Simulation summary

| crystal | system | functional | remark | integrated spin density in charge state -1 [μ_B] | minimum bond length at the O atom (O–Si bond), charge state -1 [Å] | net atomic charge on the O atom from IAO population analysis, charge state -1 [e] | largest local magnetic moment by Hirshfeld analysis, on N, charge state -1 [μ_B] |
|---|---|---|---|---|---|---|---|
| interstitial O near the Al₂SiO₅/GaN(0001) interface | 0.0 Å into the amorphous Al2SiO5 from interface 2, the N face, (000-1), of GaN against Al2SiO5, bonded to 1 Al + 3 Ga at charge +2, bonded to 1 Ga + 2 Si at charge -2 | HSE06 | one site in one model | 1 | 1.587 | -0.84 | 0.64 |